r2SCAN+rVV10 gives rock salt AlN with Ca on 12.5% of the cation sites and Ge on 12.5% of the cation sites (stress-free, one quasi-random Al36Ca6Ge6N48 cell) (remark: not checked against measurements) a lattice parameter a of 4.170 angstrom.